Calculations on GaAlAs₂ (P3m1, trigonal) (-1.6% equibiaxial strain in (0001)) with PET-OMat-S (machine-learned potential) yield an energy difference ΔE with respect to the unstrained lattice of 5.865 meV atom⁻¹ and an average in-plane stress (tensile positive) of -2.545 GPa.
With MACE-MPA-0 (machine-learned potential), we obtain for Pd2TeSe3 (P21) (+2.4% biaxial strain in the (010) plane, other dimensions held) an energy difference ΔE with respect to the unstrained lattice of 9.326 meV atom⁻¹ and an average in-plane stress (tensile positive) of 2.664 GPa.
With optB88-vdW, we obtain for Ca₂ZnN₂ (I4/mmm, tetragonal) (uniaxially strained by +1.2% along [110]) an energy difference ΔE with respect to the unstrained lattice of 0.960 meV atom⁻¹ and an axial stress under uniaxial loading (tensile positive) of 1.622 GPa.
Calculations on CoAg (P6̄m2, hexagonal) (biaxially strained by -3% in the (112̄0) plane, cell otherwise fixed) with EAM (force field) yield an energy difference ΔE with respect to the unstrained lattice of 26.36 meV atom⁻¹ and an average in-plane stress (tensile positive) of -10.50 GPa.
Calculations on MgZn₃O₄ (Pm, monoclinic) (-0.75% equibiaxial strain in (010)) with PET-OMAD-S (machine-learned potential) yield an energy difference ΔE with respect to the unstrained lattice of 0.854 meV atom⁻¹ and an average in-plane stress (tensile positive) of -1.524 GPa.
With PET-MAD-S 1.6 (machine-learned potential), we obtain for chalcopyrite ZnGeAs₂ (biaxially strained by -1.5% in the (110) plane, cell otherwise fixed) an energy difference ΔE with respect to the unstrained lattice of 5.113 meV atom⁻¹ and an average in-plane stress (tensile positive) of -2.519 GPa.
Calculations on In2GeSiO7 (Cm) (-1% biaxial strain in the (010) plane) with GGA-PBEsol yield an energy difference ΔE with respect to the unstrained lattice of 1.276 meV atom⁻¹ and an average in-plane stress (tensile positive) of -1.612 GPa.
Calculations on Li₂TaNbO₆ (R3̄, rhombohedral) (+3% equibiaxial strain in (0001)) with GGA-PBEsol yield an energy difference ΔE with respect to the unstrained lattice of 13.15 meV atom⁻¹ and an average in-plane stress (tensile positive) of 6.719 GPa.